First-principles data

rev-vdW-DF2 gives the sublimation Al3(C5Me5)3H6(s) → Al3(C5Me5)3H6(g) (molecular crystal, space group Pna21, 4 formula units per primitive cell) (remark: this method missed its lab check on differences between like compounds; this functional's sublimation energies depend on the pseudopotentials) a static sublimation energy (no vibrations) of 174.2 kJ/mol, a sublimation enthalpy at 298 K (estimated as the static energy minus 2RT) of 169.2 kJ/mol, an energy to separate the crystal into unrelaxed molecules of 188.3 kJ/mol and an energy change of a free molecule on relaxing from its shape in the crystal of -14.1 kJ/mol.
BEEF-vdW on rescaled rev-vdW-DF2 geometries gives subsurface interstitial F under the N-terminated ε-TaN(10-11) surface (1.2 F atoms/nm², most stable site 2.15 to 4.3 Å deep) (remark: the same calculation in rev-vdW-DF2 missed its lab check on pure metals) an absorption energy (F taken from gaseous HF minus ½ H2, negative if exothermic) of 1.63 eV and an energy relative to F on the surface of 4.08 eV.
r2SCAN+rVV10 gives the band of the O-H stretch of hydrogen-bonded OH bonded to two Al (the 3rd highest in wavenumber of 4 such; one mode per cell) at the reacting site after the step O-H* + (O)2HfCl2* → (O)3HfCl* + HCl (earlier: HfCl4 binds at O-H and loses Cl as HCl, then the grafted group loses Cl as HCl to another O-H) on surface-hydroxylated α-Al2O3(0001) with bridge-bonded OH at an areal density of 15.3 nm⁻² (1.4 nm² cell) (remark: the product may have lower forms) a mean length of the stretching bonds of 0.962 Å, a Cartesian force constant between the bond's two atoms (along the bond) of 47.7 eV/Å² and a hydrogen-bond length from H to O of 2.00 Å.
HSE06 gives a Si vacancy near the SiO2/Si(001) interface (model 2) (2.7 Å into the Si from interface 1) (remark: one site in one model; shallow levels aren't counted; includes a wider rearrangement of the stack) a stable charge with the Fermi level at the VBM of Si of 1 e and a stable charge with the Fermi level at the CBM of Si of -1 e.